[r²SCAN+rVV10] Sc2Pd4ZnIn in R-3m, (10-10) surface, 6.5 Å film (remark: doubtful: it includes the strain energy of another functional's geometry): surface energy γ = 1.71 J/m²
[r2SCAN] Ca₂Ir₂InSn₃ in Cm, No. 8, (010)-oriented surface, 10.8 Å film: surface energy γ = 1.17 J/m²
[r2SCAN] Hf₃Zr₂C₂N₃ in I4mm, No. 107, (110)-oriented surface, 4.6 Å film: surface energy γ = 1.81 J/m²
[HSE06] YScAs in P4/nmm, No. 129, (100)-oriented surface, 10.2 Å film (remark: doubtful: it includes the strain energy of another functional's geometry): surface energy γ = 1.23 J/m²
[r2SCAN] BaZnO₂ in Pnma, No. 62, (100)-oriented surface, 6.0 Å film: surface energy γ = 0.87 J/m²
[r2SCAN] MgZnSSe in P63mc, (10-10) surface, 6.9 Å film: surface energy γ = 0.55 J/m²
[r²SCAN+rVV10] Cr₈Co in I4/mmm, No. 139, (110)-oriented surface, 11.9 Å film (remark: doubtful: it includes the strain energy of another functional's geometry): surface energy γ = 3.10 J/m²
[HSE06] ScZr₂Au₆ in C2/m, No. 12, (100)-oriented surface, 6.5 Å film (remark: doubtful: it includes the strain energy of another functional's geometry): surface energy γ = 1.87 J/m²
[r2SCAN] Ca2Rh2Sb in C2/c, (100) surface, 14.4 Å film: surface energy γ = 1.19 J/m²
[r²SCAN+SOC] BaSc₂S₃ in P3̄m1, No. 164, (112̄0)-oriented surface, 9.5 Å film: surface energy γ = 0.82 J/m²
[PBEsol+SOC] CeCoGe₃ in I4mm, No. 107, (100)-oriented surface, 6.4 Å film: surface energy γ = 1.26 J/m²
[PBEsol] V2RhGa in I4/mmm, (100) surface, 10.3 Å film: surface energy γ = 2.43 J/m²
[HSE06] ZnSnF₆ in R3̄, No. 148, (101̄0)-oriented surface, 6.0 Å film (remark: doubtful: it includes the strain energy of another functional's geometry): surface energy γ = 0.53 J/m²
[r2SCAN] Bi₂InSbTe₆ in Imm2, No. 44, (010)-oriented surface, 12.7 Å film (remark: doubtful: it includes the strain energy of another functional's geometry): surface energy γ = 0.09 J/m²
[r²SCAN+D3(BJ)] ordered Cd₀.₅Hg₀.₅S in R3̄m, No. 166, (101̄0)-oriented surface, 5.9 Å film: surface energy γ = 0.46 J/m²
[BEEF-vdW] CaLa₂HfO₆ in P2₁/c, No. 14, (010)-oriented surface, 11.9 Å film (remark: doubtful: it includes the strain energy of another functional's geometry): surface energy γ = 1.04 J/m²
[PBEsol] BaPtGa in P2₁3, No. 198, (001)-oriented surface, 6.8 Å film: surface energy γ = 0.84 J/m²
[r2SCAN] NiPS in P2₁/c, No. 14, (010)-oriented surface, 10.9 Å film: surface energy γ = 0.50 J/m²
[r²SCAN+SOC] TaMoN in R3m, (11-20) surface, 5.9 Å film (remark: doubtful: it includes the strain energy of another functional's geometry): surface energy γ = 2.66 J/m²
[LDA] K₂Ag₂GeS₄ in Fddd, No. 70, (001)-oriented surface, 10.4 Å film (remark: doubtful: it includes the strain energy of another functional's geometry): surface energy γ = 0.30 J/m²
[r2SCAN] CaAuAs in P63mc, (11-20) surface, 4.4 Å film (remark: doubtful): surface energy γ = 0.87 J/m²
[HSE06] Rb₂HgGeSe₄ in I4̄, No. 82, (100)-oriented surface, 15.5 Å film: surface energy γ = 0.14 J/m²
[PBEsol] Nb₈Fe in Fmmm, No. 69, (010)-oriented surface, 9.7 Å film: surface energy γ = 2.56 J/m²
[HSE06] SrMg5P4 in P-3m1, (11-20) surface, 8.4 Å film: surface energy γ = 0.89 J/m²